DFT results

* MgTi2N3 [Immm], double counting: following, bands: r2scan, kelvin: 600, wavelength: 633: r2SCAN+DMFT at 600 K with no U on the anions, paramagnetic, from the conductivity under 0.5 eV plasma energy of the conductivity under 0.5 eV by DMFT 4.40 eV